[r²SCAN] SrAuSi3 (space group Fmm2, no. 42): calculated band gap = 0.00 eV [measured: SrAuSi3 (BaNiSn3 type, I4mm): band gap 0 eV (a metal, no gap)]
[r²SCAN] Sr2Zn2GeSn (space group P-6m2, no. 187): volume = 26.4 Å³/atom